MoIr2Al in P4/mmm by GGA-PBEsol => second-order elastic constant C13 209.0 GPa, second-order elastic constant C33 416.2 GPa, second-order elastic constant C44 200.4 GPa, νH 0.256, isotropic aggregate VP 5.852 km s⁻¹, transverse elastic wave velocity in the polycrystal 3.353 km s⁻¹
CuAu in P-3m1, at the lattice parameters of PtAu by LDA => average DOS within approximately ±0.2 eV of the Fermi level 0.299 states/eV per atom, Fermi-surface average of vF 10.93 10⁵ m/s
LaCuC2 in Cmcm by GGA-PBEsol => average DOS within approximately ±0.2 eV of the Fermi level 0.210 states/eV per atom
BeHgZn2S4 in R3m, -0.75% [1-100] uniaxial strain by GGA-PBEsol (remark: doubtful) => low-frequency dielectric constant 11.3
Tl2HSBr in P21/m, -1% [100] uniaxial strain by r²SCAN (remark: without LO-TO splitting) => highest optical phonon frequency at Γ 2620 cm-1
ordered In0.75Ga0.25N in Pm by GGA-PBEsol => E_f -0.11 eV atom⁻¹
CaPtSi in P4/nmm by r²SCAN => E_f -0.84 eV atom⁻¹
SrY2Se4 in Fd-3m by r²SCAN => low-frequency dielectric constant 11.7